Crystal  Space group  Case  Theory  Remark  Result
reaction Ir(C2H4)(Cp)* → Ir(Cp)* + C2H4* on Ir(100)  -  -  r²SCAN+rVV10//rev-vdW-DF2  this method puts whole depositions too far uphill; an adsorbate's ring lies on the surface, and has nearly left its metal  reaction energy relative to isolated adsorbed species, without coadsorbate interactions -0.32 eV
pristine MgO(100)  -  ordered monolayer of the alcohol C12H26O (R-OH → RO* + H*, R = dodecyl, H* on a surface anion), molecular coverage 3.25 nm⁻², 2 per periodic cell  BEEF-vdW on rev-vdW-DF2 geometries  not checked against measurements; protons moved, so the layer isn't quite the equation's product  reaction energy per molecule relative to the uncoated surface and gas-phase molecules (negative = favorable) -1.26 eV
surface-fluorinated α-Al2O3(0001) bearing 15.3 bridge-bonded F per nm²  -  surface Al atom (bonded to 2 F and 3 O; 1.1 Å below the adsorbate-free surface's top heavy atom) beside reacted CH2 (turned into CH2F (with F from the slab, on Al)), adsorbed at an areal density of 0.73/nm²  r²SCAN+rVV10  other products may be lower  shortest Al–F bond length 1.82 Å; Al-F bond length (max) 1.86 Å; shortest Al–O bond length 1.86 Å; Al-O bond length (max) 1.89 Å
wurtzite ZnO  P63mc  Tc on Zn's site, in its lowest form at each charge  r²SCAN  not checked against measurements  lowest principal value of the defect elastic dipole, q = +3, Fermi energy at the valence-band maximum (expansion positive) 12.0 eV; intermediate principal component of the defect elastic dipole in charge state +3, Fermi energy at the valence-band maximum, positive for a defect that expands the host 18.7 eV; highest principal component of the elastic dipole tensor, P_max (charge state +3, Fermi level at the valence band maximum, positive for expansion of the host) 18.7 eV
low quartz (silica)  -  complex of a Si-site vacancy and a substitutional Sn impurity at the Si site (VSi–SnSi), spin magnetic moments of 0 and 1 μB in charge states -2 and -3, respectively  r²SCAN  the same atoms are lower as another defect; it has rearranged away from the named sites; one charge is never the lowest (negative U); an unsure charge correction  mass-weighted structural difference ΔQ = (Σ mi ΔR_i²)^½ between charge states -2 and -3 10.39 amu^½ Å; largest single-atom relaxation between charge states -2 and -3 1.16 Å
reaction SiH3CH3* → CH3* + SiH3* on Si-terminated PtSi(011) (axes b < a < c) precovered with 3.8 CH3 per nm²  -  lateral cell area: 1.58 nm²  harmonic transition-state theory on rev-vdW-DF2  this method missed its lab check on clean surfaces' barriers  log10 of the forward rate coefficient in s⁻¹ at 200 °C -2.2; log10 of the forward rate coefficient in s⁻¹ at 300 °C 0.2; log10 of the forward rate coefficient in s⁻¹ at 400 °C 1.8; log10(k_rev/s⁻¹) at 300 °C, per site at unit coverages -10.0; log10 of the reactive sticking probability at 300 °C, assuming no blocking by the layer -12.1
amorphous In-Ga-Zn oxide (In:Ga:Zn = 2:1:3)  -  In atom (bonded to 6 O; 3.99 Å from the defect) at interstitial H (charge -1; as H on metal; nearest metals Zn at 1.6 Å, Zn at 1.7 Å, Ga at 2.5 Å, Zn at 2.5 Å and Ga at 3.0 Å)  r²SCAN  such values missed their lab check, which had only other elements; a learned potential made the glass; usually not the lowest form at this charge  ¹¹⁵In quadrupolar coupling constant C_Q -196 MHz; electric field gradient asymmetry parameter 0.36
a-InGaO (In:Ga = 1:2)  -  O atom (neighbours Ga at 1.91 Å (which has 4 O), Ga at 2.04 Å (5 O), In at 2.20 Å (6 O); 3.63 Å from the defect) at interstitial H (charge -1; as H on metal; nearest metals Ga at 1.7 Å, In at 2.1 Å, Ga at 2.5 Å, Ga at 3.1 Å and Ga at 3.4 Å)  LAK ΔSCF on r²SCAN geometries  not checked against measurements; a learned potential made the glass; usually not the lowest form at this charge; without the cell's charged background, about 0.2 eV higher per unit of positive charge  O 1s binding energy relative to the average for oxygen in the defect-free film -0.85 eV
diamond cubic Si  Fd-3m  Al on Si's site next to Al on Si's site, net spin 1 μB at charge -1 and 0 μB at charge -2  r²SCAN  the pair isn't bound at some charges; one charge would lose its carrier to a band; this method missed its lab check  double acceptor level (-/2-) above Ev 0.83 eV; double acceptor level (-/2-) below Ec -0.05 eV
strontium fluoride  Fm-3m, #225  CaF2-type, under pure shear stress on (001) along [110]  r²SCAN  -  small-strain shear modulus 33 GPa
a-GaZnO (Ga:Zn = 1:5)  -  Ga atom (neighbours O at 1.81, 1.83 and 1.86 Å; H at 1.64 Å; nearest metal Zn at 2.88 Å; 1.64 Å from the defect) at an O vacancy holding two H (charge +2; as one H on metal and a hydroxyl; the missing O was bonded to 1 Ga and 3 Zn; nearest metals Ga at 1.7 Å, Zn at 2.1 Å, Zn at 2.1 Å, Zn at 2.3 Å and Zn at 3.4 Å)  r²SCAN  such values missed their lab check; a learned potential made the glass  gallium-71 quadrupolar coupling C_Q 10.8 MHz; electric field gradient asymmetry parameter 0.36
rutile TiO2  P42/mnm  Fe on Ti's site, net spin 5 μB at charge -1 and 4 μB at charge -2  HSE06  depends on the cell's size  double acceptor level (-/2-) above Ev 2.59 eV; double acceptor level (-/2-) below Ec 0.83 eV
amorphous oxide with a metal composition of In:Ga:Zn = 10:1:1  -  In atom (with a share of the trapped electrons; neighbours O at 2.04, 2.29, 2.41 and 2.55 Å; nearest metal In at 2.98 Å; 2.51 Å from the defect) at interstitial H (charge -1; as a hydroxyl; nearest metals In at 2.5 Å, In at 2.6 Å, In at 2.7 Å, In at 2.7 Å and In at 3.0 Å)  LAK on r²SCAN geometries  such values missed their lab check, which had only other elements; a learned potential made the glass; it may ionize in a larger cell; metals trap two of the electrons, and in HSE06 such forms are almost never as stable as charge +1; includes a lasting rearrangement of the glass  ¹¹⁵In quadrupolar coupling constant C_Q -530 MHz; electric field gradient asymmetry parameter 0.20
clean Rh(111) surface  -  C atom (bonded to H, 2 C and Hf, and to Rh of the surface) of intact adsorbed HfCp(NMe2)3, adsorbed at an areal density of 1.01/nm²  RPBE ΔSCF on r²SCAN+rVV10 geometries  not checked against measurements; partly dissociated, with a bond stretched by over 18%  core-level C 1s binding-energy shift (relative to C bonded to H, 2 C and Hf in gaseous HfCp(NMe2)3, after adding the adsorbate-free surface's work function) -0.30 eV
hydroxylated (-111) face of monoclinic-phase HfO2 with singly coordinated OH at 2.3 nm⁻² and bridging OH at 2.3 nm⁻²  -  band of the O-H stretch of hydrogen-bonded OH bonded to two Hf (the higher in wavenumber of 2 such; one mode per cell) at the reacting site after the step O-H* + Si(nPr)Cl3 → O-Si(nPr)Cl2* + HCl, A_cell = 1.3 nm²  r²SCAN+rVV10  such values missed their lab check in r2SCAN+rVV10; the product may have lower forms  ω_harm 3402 cm^-1; harmonic wavenumber after deuteration (H → D) 2479 cm^-1
cubic diamond (carbon)  -  S-vacancy complex (VC–SC), charge -1, spin 1/2, about D3d symmetry, nucleus: C with 4 C at 1.52 to 1.55 Å, 2.67 Å from the atom with the most spin, mean of 12 alike  HSE06  -  smallest-magnitude principal component of the carbon-13 HFC tensor -3.51 MHz; A(¹³C) principal value (second largest in magnitude) -4.26 MHz; largest-magnitude principal value of the ¹³C hyperfine tensor -4.83 MHz; core-polarization contribution to the ¹³C isotropic hyperfine coupling constant 0.32 MHz
aqueous H2O2/F⁻ oxidation of the edge Si(OH)2-Si bond on an H-terminated Si10 cage representing Si(100)  -  3 additional explicit water molecules, 1 M preassociated etchant, stepwise oxidation  ωB97M-V/SMD//B3LYP-D4  this method missed its lab check  ΔG‡(25 °C, largest rise from reactants or any earlier minimum) 61.0 kJ mol⁻¹; log10(k_Eyring/s⁻¹) per bond at 25 °C with 1 mol/L pre-associated etchant 2.1
breaking of the Sn-O bond in a cluster model of SnO2, SnF3-OSn(OH)3, on reaction with OH⁻ in the aqueous phase  -  microsolvated by 3 additional H2O, c(etchant) = 1 mol/L, bond hydrolysis  ωB97M-V/C-PCM//B3LYP-D4  this method missed its lab check; includes the metal's uptake of water; the metal may hold too few waters; forms with a further bridge, which can be much lower, were left out  G_rel of the reactant complex (RC) at 25 °C, with the infinitely separated reactants set to zero -279.1 kJ mol⁻¹; relative Gibbs free energy of the Sn–O cleavage TS at 25 °C (separated reactants = 0) -202.5 kJ mol⁻¹; Gibbs energy ΔG of the post-reactive complex relative to the reactants at infinite separation (25 °C) -233.6 kJ mol⁻¹
a-InZnO (In:Zn = 5:1)  -  O atom (of a hydroxyl; neighbours In at 2.15 Å (which has 5 O), In at 2.23 Å (5 O), In at 2.44 Å (6 O); H at 0.983 Å; 0.98 Å from the defect) at interstitial H (charge +1; as a hydroxyl; nearest metals In at 2.6 Å, In at 2.8 Å, In at 2.9 Å, In at 2.9 Å and In at 3.1 Å)  HSE06 on r²SCAN geometries  such values missed their lab check; a learned potential made the glass  ¹⁷O C_Q -5.93 MHz; electric field gradient asymmetry parameter 0.51
thermal ALD of Ru on Ru(10-11) using Ru(p-cymene)(CHD) and O3  -  doses: 10 Pa for 2 s then 100 Pa for 10 s, with 5 s purges, chd: 1,3-cyclohexadiene, cymene: p-cymene  a mean-field microkinetic model on optB88-vdW//rev-vdW-DF2 (worse than guessing on published processes)  this model missed its lab check; the model has no sink for the precursor's carbon, so any that stays limits growth; no sign that the precursor is stable; saturation is unsure, as dense layers rebuild the surface  upper bound of the ALD temperature window, 50–400 °C scan 400 °C
wurtzite-phase AlN (0001) layer between two grounded Ru (0001) contacts  -  8 cation planes thick, hcp Ru strained to fit the film, abrupt single-domain model, with 1 N added for each outermost cation at its top interface, polarized away from the top interface  TASK on r²SCAN+rVV10 geometries  not checked against measurements  internal electric field along the film normal (positive along the polarization) -1.0 MV/cm
regular Si-Ge bond near the interface of SiO2 on Ge(001)  -  0.2 Å into the amorphous SiO2 from interface 2, total charge 0, reaction: Si-Ge + H2O → Si-OH + H-Ge  r²SCAN + harmonic transition-state theory  one path at one site in one model; only H's modes are counted, with one too many at the saddle; no tunnelling; not checked against measurements  forward H/D kinetic isotope effect at 125 °C 2.3; forward H/D kinetic isotope effect at 400 °C 1.6; ratio of reverse rate constants for H and D, kr(H)/kr(D), at 125 °C 1.0; ratio of reverse rate constants for H and D, kr(H)/kr(D), at 400 °C 1.0
a-InGaO (In:Ga = 1:5)  -  Ga atom (bonded to 4 O; to 5 O without the defect; 1.67 Å from the defect) at an O vacancy (charge +2; the missing O was bonded to 2 In and 2 Ga; nearest metals Ga at 1.7 Å, Ga at 2.2 Å, In at 2.5 Å, In at 2.9 Å and Ga at 3.1 Å)  HSE06 on r²SCAN geometries  such values missed their lab check; a learned potential made the glass; includes a lasting rearrangement of the glass; the sign means little, as η is near 1  gallium-71 quadrupolar coupling C_Q 22.1 MHz
sinoite (disilicon dinitride oxide)  -  substitutional Co impurity at the Si site (CoSi), charge 0, spin 5/2, about C1 symmetry, nucleus: Si with 1 O at 1.62 Å and 3 N at 1.71 to 1.73 Å, 2.98 Å from the atom with the most spin  PBEsol on HSE06 geometries  -  Voronoi spin population of the atom 0.023 electrons